Computed values

Compound	Symmetry	System	Functional	Remark	Result
PdNiGe2 (010) surface	P21/m, no. 11	3.6 Å slab	DFT (PBE)	-	mean distance to the nearest neighbour 2.370 Å; distance between the film's outermost nuclei 2.989 Å; shortest distance between two atoms 2.313 Å
Be2Co4GaGe (11-20) surface	R-3m, no. 166	9.6 Å slab	DFT (PBEsol)	-	mean distance to the nearest neighbour 2.316 Å; distance between the film's outermost nuclei 8.164 Å; shortest distance between two atoms 2.280 Å
Cd2PCl (11-20) surface	P3m1, no. 156	6.4 Å slab	r2SCAN meta-GGA	-	mean distance to the nearest neighbour 2.496 Å; distance between the film's outermost nuclei 4.894 Å; shortest distance between two atoms 2.422 Å
YbTe	Fm-3m	(001) surface, 6.2 Å film	r2SCAN meta-GGA	doubtful	mean distance to the nearest neighbour 3.103 Å; shortest distance between two atoms 3.103 Å
VWMoSi6	Fmm2	(100) surface, 4.5 Å film	DFT (PBEsol)	-	mean distance to the nearest neighbour 2.481 Å; distance between the film's outermost nuclei 2.554 Å; shortest distance between two atoms 2.445 Å
InP (indium phosphide)	P4/nmm, no. 129	nanosheet, 4 monolayers	PBE+D3(BJ)	-	mean distance to the nearest neighbour 2.678 Å; height between the outermost atoms 15.74 Å; mean spacing of the layers 4.255 Å
HfAuGa	P-6m2	(11-20) surface, 4.5 Å film	DFT (PBE)	-	mean distance to the nearest neighbour 2.842 Å; distance between the film's outermost nuclei 2.790 Å; shortest distance between two atoms 2.818 Å
Fe2CoNi (110) surface	P4/mmm, no. 123	8.1 Å slab	DFT-LDA	doubtful: the cells may differ in a second way, such as a distortion that only some of them made, so their differences needn't come from the stated change	mean distance to the nearest neighbour 2.350 Å; distance between the film's outermost nuclei 6.264 Å; shortest distance between two atoms 2.337 Å
SnBi2Se2Te2	R3m, no. 160	nanosheet, layer count 1	rev-vdW-DF2	-	mean distance to the nearest neighbour 2.967 Å; height between the outermost atoms 11.21 Å; lattice constant a 4.262 Å
rock-salt CsCl	Fm-3m	(001) surface, 10.3 Å film	DFT (PBEsol)	-	mean distance to the nearest neighbour 3.419 Å; distance between the film's outermost nuclei 6.842 Å; shortest distance between two atoms 3.418 Å
anti-CdI2-type dititanium oxide (10-10) surface	P-3m1, no. 164	7.7 Å slab	DFT (PBE)	-	mean distance to the nearest neighbour 2.063 Å; distance between the film's outermost nuclei 6.436 Å; shortest distance between two atoms 1.999 Å
ordered W0.5Mo0.5Si2 (010) surface	Cmmm, no. 65	15.7 Å slab	DFT (PBE)	-	mean distance to the nearest neighbour 2.578 Å; distance between the film's outermost nuclei 14.26 Å; shortest distance between two atoms 2.522 Å